Simulation summary

Within revTPSS, ordered Mg0.5Zn0.5SiSb1.5P0.5 (space group P1) (-0.8% [001] uniaxial strain) is found to have a calculated smallest direct gap of 0.719 eV. GaAl3P3Sb (space group Cm) (-3% uniaxial strain along [010], other dimensions held) was studied in HISS, where its calculated smallest direct gap equals 1.219 eV, its energy relative to the unstrained cell equals 10.07 meV/atom and its uniaxial stress, positive in tension equals -4.960 GPa. germanium disulfide (GeS2) (space group I-42d) (under 4 GPa) was studied in BEEF-vdW, where its calculated smallest direct gap equals 2.575 eV. BaPdPt2O6 (space group Cmmm) (at the lattice parameters of SrPdPt2O6) was studied in HSE06 (remark: doubtful), where its calculated smallest direct gap equals 1.422 eV. AgAlSnS4 (space group I-4) was studied in GLLB-SC, where its calculated smallest direct gap equals 3.226 eV. PbCdSnS3 (space group P3m1) was studied in B1WC, where its calculated smallest direct gap equals 0.933 eV. Hf2ZrS3Se3 (space group P3m1) (under 1 GPa) was studied in GLLB-SC, where its calculated smallest direct gap equals 1.631 eV. Within HSE06, Zn3InGaS6 (space group R3m) (remark: doubtful: the cells may differ in a second way, such as a distortion that only some of them made, so their differences needn't come from the stated change) is found to have a calculated smallest direct gap of 0.562 eV. As measured, unstrained CdS (P63mc) has a band gap of 2.4 eV (295 K). wurtzite CdS (space group P63mc) (+3% uniaxial strain along [0001]) was studied in PBEsol, where its calculated smallest direct gap equals 0.981 eV. ordered Sn0.5Ge0.5O2 (space group Pmmm) was studied in TASK, where its calculated smallest direct gap equals 2.410 eV. Li2ZrF6 (space group P-31m) was studied in PBEsol, where its calculated smallest direct gap equals 6.899 eV. Sc2Se2Te (space group Immm) was studied in GAM, where its calculated smallest direct gap equals 1.242 eV. Within HSE06, ScAgS2 (space group P-421m) is found to have a calculated smallest direct gap of 1.700 eV. Rb5AuI4 (space group I4/mmm) ((001)-plane biaxial strain: +1%) was studied in AM05, where its calculated smallest direct gap equals 3.148 eV. ordered Cd0.25Zn0.75S0.5Se0.5 (space group R3m) was studied in GW (G0W0 from HSE06), where its calculated smallest direct gap equals 2.202 eV. In experiments on unstrained ZnSe (F-43m), the band gap is 2.6 eV (0 K). Within PBEsol+D3, zinc-blende ZnSe (space group F-43m) (+1.5% uniaxial strain along [111]) is found to have a calculated smallest direct gap of 1.014 eV.